According to r2SCAN, hexagonal Bi$_{2}$AlGa in #186 has a calculated E$_{g}$ of 0.00 eV.
At the rSCAN level, monoclinic InB$_{3}$P$_{4}$ in #8 (remark: doubtful: it includes the strain energy of another functional's geometry) shows an E$_{f}$ of 0.02 eV atom⁻¹.
At the PBEsol level, orthorhombic ZnCaO$_{2}$ in #59 (+2.4% biaxial strain parallel to (001), zero out-of-plane strain) shows a mean distance to the closest neighbouring atom of 2.195 angstrom, a d$_{min}$(Zn–first shell) of 2.124 angstrom and a maximum distance from Zn to its first-shell neighbors of 2.387 angstrom.
At the PBEsol level, orthorhombic InCdZn$_{6}$Ca$_{8}$ in #65 shows a density of states within about 0.4 eV of the Fermi energy of 0.646 states/eV per atom.
At the PBEsol level, hexagonal W$_{2}$Ti in #194 shows an average volume per atom of 16.9 Å³ per atom.
According to rMS-RPBEl, orthorhombic Zn$_{6}$Au$_{2}$CuTa$_{3}$ in #65 has a density of states within about 0.4 eV of the Fermi energy of 0.368 states/eV per atom.
At the mBEEF level, TiTa2Fe3 in P4/mmm (remark: doubtful) shows a density of states within about 0.2 eV of the Fermi energy of 0.594 states/eV per atom, a spin polarisation of the electronic states near the Fermi level of 57.92 % and a max. atomic spin moment m$_{s}$ of 1.461 Bohr magnetons.
At the r2SCAN level, orthorhombic AlCuPt in #74 (under 2.5 GPa pressure) shows an average volume per atom of 13.2 Å³ per atom.
At the HLE17 level, hexagonal Mn$_{3}$N in #182 shows a density of states within about 0.2 eV of the Fermi energy of 0.665 states/eV per atom, a spin polarisation of the electronic states near the Fermi level of -61.47 % and a max. atomic spin moment m$_{s}$ of 3.449 Bohr magnetons.
At the PBEsol level, tetragonal Ga$_{2}$MgSe$_{4}$ in #111 (in the MgIn$_{2}$Se$_{4}$ lattice) shows an effective mass of electrons of 0.13 m₀.
At the LDA level, tetragonal CaSbNO$_{2}$ in #140 shows an average volume per atom of 12.1 Å³ per atom.
At the HSE06 level, monoclinic InAlCr$_{2}$Se$_{6}$ in #8 (non-spin-polarized) (remark: doubtful: it includes the strain energy of another functional's geometry) shows an energy relative to the FM-initialized state of 3199 meV per Cr atom.
According to CHGNet 0.3.0 (machine-learned potential), trigonal Ta$_{2}$HfBaO$_{8}$ in #164 (remark: without LO-TO splitting) has a top zone-centre optical mode of 899 cm^-1.
At the r2SCAN level, NiAgPd2In2 in P3m1 (-2% biaxial strain in the (11-20) plane) shows an average volume per atom of 15.9 Å³ per atom.
According to PBEsol, AlGaIn2N4 in P3m1 has a VRH shear modulus G of 71.78 GPa, a Young's modulus (Voigt–Reuss–Hill average) of 187.1 GPa, an elastic modulus C$_{11}$ of 256.1 GPa, an elastic modulus C$_{12}$ of 108.0 GPa and an elastic modulus C$_{13}$ of 96.34 GPa.
According to evGW0@r²SCAN, CdS in P3m1 has a calculated smallest valence-to-conduction band gap at the same k-point of 2.207 eV. Experimentally, CdS (wurtzite, P63mc) has a band gap of 2.5 eV.
At the r²SCAN+D3(BJ) level, monoclinic C$_{10}$H$_{8}$N$_{2}$ in #14 (under 3 GPa pressure) shows a hole effective mass m$_{h}$* harmonically averaged over directions of 2.442 m₀.
At the PBEsol+DMFT level, monoclinic Pt$_{2}$VMoSe$_{8}$ in #10 shows a largest long-lived d-shell local moment in the paramagnetic state of 1.488 Bohr magnetons, a maximum instantaneous local moment of a d shell of 2.190 Bohr magnetons and a quasiparticle mass renormalization of 2.452.
According to r2SCAN, C4H6N2Se2Ge in Pmmn has an average electronic part of the relative permittivity of 2.902 and a long-wavelength refractive index n$_{∞}$ averaged over polarisation directions of 1.704.
At the PET-OMat-S (machine-learned potential) level, SbCuTe2 in P21/m shows an average volume per atom of 30.6 Å³ per atom.
At the PET-MAD-S 1.6 (machine-learned potential) level, orthorhombic Al$_{2}$GaInSb$_{4}$ in #16 shows an average volume per atom of 24.5 Å³ per atom.
At the HSE06 level, Rb4AuH3 in Fmmm (remark: doubtful: the cells may differ in a second way, such as a distortion that only some of them made, so their differences needn't come from the stated change) shows a calculated smallest valence-to-conduction band gap at the same k-point of 2.484 eV.
At the r²SCAN+rVV10 level, monoclinic HgTi$_{2}$Br$_{4}$ in #12 shows a lattice parameter a of 18.51 angstrom, a lattice parameter b of 3.403 angstrom, a c of 6.146 angstrom, a crystal density of 5.294 g/cm^3, a mean distance to the closest neighbouring atom of 2.712 angstrom and a β (conventional cell) of 93.29 deg.
At the HSE06 level, tetragonal Ga$_{2}$SiSe in #122 (strained +3% in shear between [100] and [001]) (remark: doubtful: two programs disagree under PBEsol) shows a d$_{min}$(Ga–first shell) of 2.377 angstrom.